Relaxed structures from a DFT study of HCHO adsorbed on Rh(111) precovered with 1.9 (MeCp) per nm²

They can include metastable forms and reference structures, such as a clean host or a free molecule. Learned potentials proposed many of the starting structures, and made any amorphous part.

A slab (C19H23ORh100), relaxed in rev-vdW-DF2 with the first 50 atoms held:
143
Lattice="13.4753 0 0 -6.7377 11.67 0 0 0 25" pbc="T T F"
Rh 0 1.556 6
Rh 2.695 1.556 6
Rh 5.39 1.556 6
Rh 8.085 1.556 6
Rh 10.78 1.556 6
Rh -1.347 3.89 6
Rh 1.348 3.89 6
Rh 4.043 3.89 6
Rh 6.738 3.89 6
Rh 9.433 3.89 6
Rh -2.695 6.224 6
Rh 0 6.224 6
Rh 2.695 6.224 6
Rh 5.39 6.224 6
Rh 8.085 6.224 6
Rh -4.043 8.558 6
Rh -1.347 8.558 6
Rh 1.348 8.558 6
Rh 4.043 8.558 6
Rh 6.738 8.558 6
Rh -5.39 10.892 6
Rh -2.695 10.892 6
Rh 0 10.892 6
Rh 2.695 10.892 6
Rh 5.39 10.892 6
Rh 1.348 0.778 8.2
Rh 4.043 0.778 8.2
Rh 6.738 0.778 8.2
Rh 9.433 0.778 8.2
Rh 12.128 0.778 8.2
Rh 0 3.112 8.2
Rh 2.695 3.112 8.2
Rh 5.39 3.112 8.2
Rh 8.085 3.112 8.2
Rh 10.78 3.112 8.2
Rh -1.347 5.446 8.2
Rh 1.348 5.446 8.2
Rh 4.043 5.446 8.2
Rh 6.738 5.446 8.2
Rh 9.433 5.446 8.2
Rh -2.695 7.78 8.2
Rh 0 7.78 8.2
Rh 2.695 7.78 8.2
Rh 5.39 7.78 8.2
Rh 8.085 7.78 8.2
Rh -4.043 10.114 8.2
Rh -1.347 10.114 8.2
Rh 1.348 10.114 8.2
Rh 4.043 10.114 8.2
Rh 6.738 10.114 8.2
Rh 4.045 2.336 10.346
Rh 8.088 0.005 10.359
Rh 10.788 0.005 10.382
Rh 1.366 2.33 10.383
Rh 6.728 2.322 10.394
Rh 9.433 2.33 10.371
Rh 12.116 2.322 10.382
Rh -0.005 4.674 10.379
Rh 2.697 4.672 10.369
Rh 5.394 4.666 10.36
Rh 8.095 4.666 10.376
Rh 10.766 4.659 10.373
Rh -4.041 7.014 10.373
Rh -1.335 6.986 10.37
Rh 1.346 7 10.373
Rh 4.035 6.999 10.359
Rh 6.736 7.017 10.384
Rh -5.389 9.331 10.37
Rh -2.699 9.323 10.373
Rh 0.02 9.322 10.375
Rh 2.685 9.339 10.383
Rh 5.394 9.322 10.378
Rh -6.733 11.663 10.357
Rh -4.05 11.665 10.371
Rh -1.35 11.665 10.361
Rh 0.013 1.55 12.514
Rh -1.342 3.902 12.506
Rh 1.326 3.868 12.504
Rh 6.724 3.921 12.502
Rh -2.697 6.221 12.513
Rh 5.379 6.226 12.52
Rh 8.089 6.209 12.505
Rh -1.361 8.556 12.5
Rh 4.057 8.568 12.513
Rh -2.666 10.866 12.487
Rh 0.003 10.895 12.51
Rh 2.691 10.879 12.514
Rh 5.38 10.902 12.51
Rh 2.705 1.577 12.582
Rh 5.365 1.555 12.585
Rh 8.06 1.551 12.581
Rh 4.052 3.928 12.616
Rh 2.702 6.222 12.581
Rh -5.388 10.902 12.576
Rh 10.788 1.543 12.725
Rh 9.434 3.899 12.717
Rh -0.01 6.221 12.718
Rh -4.037 8.549 12.711
Rh 1.35 8.578 12.734
Rh 6.723 8.554 12.736
O 4.035 1.734 14.273
C 4.045 3.105 14.521
C 8.478 1.839 14.626
C 2.25 6.446 14.627
C -5.341 10.416 14.623
C 9.81 1.209 14.697
C 8.719 3.297 14.697
C 10.137 3.533 14.747
C 0.871 5.91 14.696
C -0.054 7.01 14.75
C 2.112 7.914 14.705
C -4.685 8.138 14.748
C -4.191 9.488 14.69
C 6.929 9.57 14.705
C 10.833 2.22 14.786
C 7.305 8.181 14.793
C 0.721 8.277 14.792
H 3.127 3.428 15.046
H 4.968 3.417 15.046
H 9.952 0.187 15.059
H 7.967 3.991 15.078
H 0.657 4.909 15.075
H 2.918 8.555 15.072
H -3.215 9.804 15.062
H 5.972 9.952 15.071
H -5.298 11.379 15.144
H 7.627 1.396 15.156
H -0.576 2.739 15.193
H 10.596 4.429 15.172
H 3.062 5.945 15.166
H 6.745 6.128 15.205
H -1.06 6.947 15.173
H -4.131 7.298 15.173
H -0.778 9.796 15.185
H 12.511 1.021 15.432
H 5.437 7.309 15.443
H 0.897 10.332 15.436
C 12.12 2.043 15.546
C 0.213 9.478 15.545
C 6.52 7.148 15.556
H 11.95 2.233 16.622
H 6.77 7.206 16.632
H 0.127 9.237 16.621

A slab (C19H23ORh100), relaxed in rev-vdW-DF2 with the first 50 atoms held:
143
Lattice="13.4753 0 0 -6.7377 11.67 0 0 0 25" pbc="T T F"
Rh 0 1.556 6
Rh 2.695 1.556 6
Rh 5.39 1.556 6
Rh 8.085 1.556 6
Rh 10.78 1.556 6
Rh -1.347 3.89 6
Rh 1.348 3.89 6
Rh 4.043 3.89 6
Rh 6.738 3.89 6
Rh 9.433 3.89 6
Rh -2.695 6.224 6
Rh 0 6.224 6
Rh 2.695 6.224 6
Rh 5.39 6.224 6
Rh 8.085 6.224 6
Rh -4.043 8.558 6
Rh -1.347 8.558 6
Rh 1.348 8.558 6
Rh 4.043 8.558 6
Rh 6.738 8.558 6
Rh -5.39 10.892 6
Rh -2.695 10.892 6
Rh 0 10.892 6
Rh 2.695 10.892 6
Rh 5.39 10.892 6
Rh 1.348 0.778 8.2
Rh 4.043 0.778 8.2
Rh 6.738 0.778 8.2
Rh 9.433 0.778 8.2
Rh 12.128 0.778 8.2
Rh 0 3.112 8.2
Rh 2.695 3.112 8.2
Rh 5.39 3.112 8.2
Rh 8.085 3.112 8.2
Rh 10.78 3.112 8.2
Rh -1.347 5.446 8.2
Rh 1.348 5.446 8.2
Rh 4.043 5.446 8.2
Rh 6.738 5.446 8.2
Rh 9.433 5.446 8.2
Rh -2.695 7.78 8.2
Rh 0 7.78 8.2
Rh 2.695 7.78 8.2
Rh 5.39 7.78 8.2
Rh 8.085 7.78 8.2
Rh -4.043 10.114 8.2
Rh -1.347 10.114 8.2
Rh 1.348 10.114 8.2
Rh 4.043 10.114 8.2
Rh 6.738 10.114 8.2
Rh 2.698 4.67 10.347
Rh 8.069 0 10.387
Rh -1.341 2.327 10.356
Rh 1.341 2.328 10.372
Rh 4.041 2.33 10.36
Rh 6.739 2.344 10.364
Rh 9.437 2.339 10.378
Rh 0.02 4.663 10.384
Rh 5.384 4.65 10.405
Rh 8.085 4.663 10.376
Rh 10.769 4.653 10.382
Rh -1.35 7.005 10.37
Rh 1.35 7.004 10.37
Rh 4.046 6.999 10.36
Rh 6.74 7.001 10.366
Rh 9.426 6.995 10.363
Rh -5.389 9.346 10.373
Rh -2.682 9.321 10.368
Rh -0.001 9.334 10.376
Rh 2.686 9.332 10.359
Rh 5.387 9.346 10.381
Rh -6.736 11.665 10.373
Rh -4.05 11.653 10.376
Rh -1.333 11.661 10.371
Rh 4.047 11.66 10.371
Rh 2.721 1.531 12.485
Rh 8.079 1.547 12.507
Rh 5.387 1.552 12.509
Rh 10.773 1.571 12.503
Rh -1.336 3.88 12.518
Rh -2.692 6.232 12.502
Rh -0.019 6.201 12.502
Rh 5.376 6.253 12.503
Rh -4.05 8.549 12.512
Rh 6.74 8.536 12.509
Rh 4.03 8.554 12.523
Rh -2.702 10.891 12.501
Rh 2.709 10.9 12.502
Rh 0.004 1.563 12.594
Rh 1.354 3.909 12.585
Rh 4.008 3.888 12.578
Rh 8.087 6.24 12.62
Rh 2.7 6.263 12.616
Rh 1.358 8.565 12.594
Rh 6.71 3.889 12.682
Rh 9.446 3.895 12.738
Rh -1.361 8.542 12.69
Rh -5.376 10.893 12.735
Rh 5.376 10.887 12.696
Rh 0.007 10.903 12.753
O 2.676 4.071 14.282
C 2.675 5.443 14.522
C 0.009 1.014 14.635
C 8.052 5.624 14.646
C 0.86 8.812 14.636
C 12.281 0.159 14.683
C 7.287 3.376 14.717
C 8.763 3.365 14.745
C 6.86 4.749 14.682
C -0.485 8.199 14.673
C -1.476 9.242 14.728
C 5.948 10.448 14.73
C 1.177 0.102 14.753
C 9.232 4.726 14.76
C 0.654 10.278 14.766
C 7.425 10.417 14.752
C -0.762 10.536 14.762
H 11.321 0.533 15.042
H 2.811 1.507 15.046
H 5.891 5.094 15.049
H 1.752 5.763 15.04
H -0.645 7.179 15.029
H 6.683 2.554 15.105
H 3.589 5.767 15.054
H -2.655 6.154 15.083
H -2.482 9.118 15.132
H 5.343 9.635 15.137
H 2.675 10.984 15.066
H 0.024 1.968 15.177
H 9.334 2.532 15.161
H 8.047 6.561 15.218
H 1.682 8.344 15.193
H -5.496 9.575 15.174
H -1.209 11.437 15.189
H 8.149 0.522 15.436
H -2.179 4.459 15.372
H -3.518 11.47 15.395
C 2.425 0.555 15.456
C 10.472 5.181 15.475
C 1.663 11.124 15.488
H 2.193 0.735 16.524
H 10.249 5.316 16.55
H 1.701 10.822 16.552

A slab (C19H23ORh100), relaxed in rev-vdW-DF2 with the first 50 atoms held:
143
Lattice="13.4753 0 0 -6.7377 11.67 0 0 0 25" pbc="T T F"
Rh 0 1.556 6
Rh 2.695 1.556 6
Rh 5.39 1.556 6
Rh 8.085 1.556 6
Rh 10.78 1.556 6
Rh -1.347 3.89 6
Rh 1.348 3.89 6
Rh 4.043 3.89 6
Rh 6.738 3.89 6
Rh 9.433 3.89 6
Rh -2.695 6.224 6
Rh 0 6.224 6
Rh 2.695 6.224 6
Rh 5.39 6.224 6
Rh 8.085 6.224 6
Rh -4.043 8.558 6
Rh -1.347 8.558 6
Rh 1.348 8.558 6
Rh 4.043 8.558 6
Rh 6.738 8.558 6
Rh -5.39 10.892 6
Rh -2.695 10.892 6
Rh 0 10.892 6
Rh 2.695 10.892 6
Rh 5.39 10.892 6
Rh 1.348 0.778 8.2
Rh 4.043 0.778 8.2
Rh 6.738 0.778 8.2
Rh 9.433 0.778 8.2
Rh 12.128 0.778 8.2
Rh 0 3.112 8.2
Rh 2.695 3.112 8.2
Rh 5.39 3.112 8.2
Rh 8.085 3.112 8.2
Rh 10.78 3.112 8.2
Rh -1.347 5.446 8.2
Rh 1.348 5.446 8.2
Rh 4.043 5.446 8.2
Rh 6.738 5.446 8.2
Rh 9.433 5.446 8.2
Rh -2.695 7.78 8.2
Rh 0 7.78 8.2
Rh 2.695 7.78 8.2
Rh 5.39 7.78 8.2
Rh 8.085 7.78 8.2
Rh -4.043 10.114 8.2
Rh -1.347 10.114 8.2
Rh 1.348 10.114 8.2
Rh 4.043 10.114 8.2
Rh 6.738 10.114 8.2
Rh 0.004 0.013 10.371
Rh 8.079 0 10.356
Rh 10.779 0.017 10.378
Rh -1.346 2.332 10.372
Rh 1.343 2.321 10.377
Rh 4.062 2.321 10.379
Rh 6.726 2.34 10.381
Rh 9.436 2.322 10.377
Rh -2.691 4.661 10.358
Rh -0.007 4.659 10.371
Rh 2.691 4.66 10.354
Rh 5.39 4.675 10.359
Rh 8.09 4.675 10.383
Rh -1.335 6.997 10.38
Rh 1.359 6.993 10.352
Rh 4.047 7.002 10.365
Rh 6.737 7.001 10.372
Rh 9.419 6.99 10.382
Rh -2.697 9.341 10.376
Rh 0.015 9.336 10.385
Rh 2.692 9.331 10.371
Rh 5.402 9.337 10.376
Rh 8.072 9.329 10.373
Rh -4.029 11.657 10.37
Rh -1.349 11.669 10.369
Rh 2.679 1.558 12.503
Rh 8.096 1.569 12.511
Rh 1.375 3.874 12.495
Rh 4.037 3.904 12.515
Rh 6.729 3.878 12.514
Rh 9.419 3.902 12.51
Rh -2.697 6.218 12.514
Rh -1.374 8.535 12.504
Rh -4.036 8.57 12.504
Rh 4.032 8.589 12.498
Rh -5.391 10.892 12.512
Rh 2.69 10.905 12.51
Rh 5.397 10.881 12.502
Rh -1.348 3.901 12.586
Rh -0.001 6.235 12.59
Rh 2.671 6.216 12.63
Rh 5.357 6.218 12.581
Rh 1.363 8.601 12.586
Rh 0 10.897 12.564
Rh 0.004 1.548 12.714
Rh 5.39 1.576 12.736
Rh 10.761 1.554 12.729
Rh 8.084 6.213 12.727
Rh 6.734 8.568 12.714
Rh -2.708 10.891 12.711
H 0.323 6.279 14.345
C 1.483 6.694 14.32
O 1.531 8.004 14.549
C -1.319 3.384 14.63
C 5.778 6.503 14.626
C -0.432 11.084 14.618
C 6.177 0.88 14.704
C 12.813 1.105 14.745
C -0.168 2.454 14.698
C 10.952 2.536 14.704
C 7.115 5.883 14.699
C 6.007 7.964 14.693
C 7.423 8.21 14.747
C -1.811 10.554 14.686
C -2.732 11.657 14.749
C 11.327 1.147 14.786
C 4.787 1.251 14.795
C 8.13 6.903 14.787
H 6.988 1.517 15.066
H 0.807 2.764 15.077
H 9.994 2.916 15.072
H 7.265 4.864 15.066
H 1.95 6.054 15.1
H 5.246 8.649 15.071
H -2.025 9.55 15.058
H 0.384 10.556 15.126
H -0.109 0.262 15.166
H 3.294 2.77 15.202
H -1.287 4.337 15.17
H 4.934 6.057 15.163
H -3.282 7.437 15.193
H 7.876 9.11 15.172
H 4.009 10.759 15.174
H -3.736 11.598 15.176
H 9.454 0.281 15.43
H 4.972 3.302 15.45
H 9.817 5.716 15.429
C 10.536 0.109 15.535
C 9.42 6.735 15.544
C 4.287 2.448 15.557
H 10.789 0.149 16.612
H 4.205 2.201 16.633
H 9.249 6.922 16.621

A slab (C19H23ORh100), relaxed in rev-vdW-DF2 with the first 50 atoms held:
143
Lattice="13.4753 0 0 -6.7377 11.67 0 0 0 25" pbc="T T F"
Rh 0 1.556 6
Rh 2.695 1.556 6
Rh 5.39 1.556 6
Rh 8.085 1.556 6
Rh 10.78 1.556 6
Rh -1.347 3.89 6
Rh 1.348 3.89 6
Rh 4.043 3.89 6
Rh 6.738 3.89 6
Rh 9.433 3.89 6
Rh -2.695 6.224 6
Rh 0 6.224 6
Rh 2.695 6.224 6
Rh 5.39 6.224 6
Rh 8.085 6.224 6
Rh -4.043 8.558 6
Rh -1.347 8.558 6
Rh 1.348 8.558 6
Rh 4.043 8.558 6
Rh 6.738 8.558 6
Rh -5.39 10.892 6
Rh -2.695 10.892 6
Rh 0 10.892 6
Rh 2.695 10.892 6
Rh 5.39 10.892 6
Rh 1.348 0.778 8.2
Rh 4.043 0.778 8.2
Rh 6.738 0.778 8.2
Rh 9.433 0.778 8.2
Rh 12.128 0.778 8.2
Rh 0 3.112 8.2
Rh 2.695 3.112 8.2
Rh 5.39 3.112 8.2
Rh 8.085 3.112 8.2
Rh 10.78 3.112 8.2
Rh -1.347 5.446 8.2
Rh 1.348 5.446 8.2
Rh 4.043 5.446 8.2
Rh 6.738 5.446 8.2
Rh 9.433 5.446 8.2
Rh -2.695 7.78 8.2
Rh 0 7.78 8.2
Rh 2.695 7.78 8.2
Rh 5.39 7.78 8.2
Rh 8.085 7.78 8.2
Rh -4.043 10.114 8.2
Rh -1.347 10.114 8.2
Rh 1.348 10.114 8.2
Rh 4.043 10.114 8.2
Rh 6.738 10.114 8.2
Rh 2.707 0.001 10.348
Rh 0 0.019 10.371
Rh 10.779 0 10.365
Rh -1.348 2.337 10.374
Rh 1.335 2.332 10.364
Rh 6.738 2.34 10.365
Rh 9.439 2.327 10.363
Rh 4.041 2.354 10.38
Rh -2.684 4.669 10.375
Rh -0.009 4.673 10.38
Rh 2.697 4.659 10.375
Rh 5.39 4.668 10.376
Rh 8.083 4.666 10.366
Rh -1.351 7.017 10.366
Rh 1.351 7.007 10.379
Rh 4.054 6.993 10.363
Rh 6.728 7.014 10.393
Rh 9.427 7.007 10.363
Rh -5.385 9.339 10.359
Rh -2.689 9.327 10.379
Rh 0.002 9.332 10.378
Rh 2.687 9.321 10.383
Rh 5.41 9.331 10.382
Rh -1.338 11.665 10.363
Rh 1.343 11.663 10.364
Rh 2.687 1.541 12.511
Rh 5.389 1.526 12.505
Rh 8.087 1.552 12.52
Rh 1.359 3.89 12.503
Rh 9.412 3.892 12.508
Rh -2.709 6.23 12.516
Rh -0.005 6.217 12.504
Rh 2.683 6.23 12.503
Rh 8.107 6.205 12.495
Rh 4.045 8.557 12.509
Rh -5.377 10.924 12.496
Rh -2.722 10.904 12.503
Rh 2.709 10.906 12.506
Rh 5.387 10.87 12.502
Rh 10.768 1.541 12.615
Rh 6.743 3.862 12.607
Rh -4.075 8.549 12.63
Rh 6.744 8.567 12.635
Rh 0.008 10.907 12.62
Rh -0.004 1.544 12.73
Rh -1.359 3.909 12.691
Rh 4.034 3.864 12.736
Rh 5.388 6.22 12.669
Rh -1.368 8.559 12.68
Rh 1.367 8.563 12.734
C 11.278 1.856 14.645
C 6.222 4.154 14.64
O 7.311 8.508 14.577
C -4.814 8.634 14.606
C 0.007 10.291 14.646
C 0.108 2.393 14.745
C 11.424 3.327 14.685
C -0.652 3.659 14.721
C 3.923 4.717 14.746
C 6.093 5.624 14.672
C 4.7 5.972 14.714
C 0.675 8.019 14.741
C -0.801 8.059 14.716
C -1.201 9.44 14.681
C 12.652 1.295 14.757
C 4.842 3.608 14.757
C 1.172 9.372 14.758
H 5.215 1.492 15.049
H 10.627 3.983 15.044
H 6.884 6.299 15.002
H -4.466 9.626 14.972
H -2.163 9.808 15.044
H 5.571 10.828 15.015
H -0.245 4.59 15.12
H 4.318 6.914 15.111
H -1.416 7.247 15.109
H -4.303 7.795 15.125
H 2.804 10.763 15.066
H 10.466 1.385 15.213
H 1.116 2.328 15.159
H 7.033 3.669 15.199
H 2.913 4.667 15.161
H 1.227 7.171 15.152
H 0.025 11.228 15.219
H 3.541 1.989 15.384
H 3.229 9.064 15.38
H -6.255 11.362 15.401
C 6.163 11.656 15.45
C 4.591 2.306 15.463
C 2.422 9.806 15.469
H 12.608 0.072 16.514
H 4.85 2.412 16.535
H 2.202 9.962 16.543
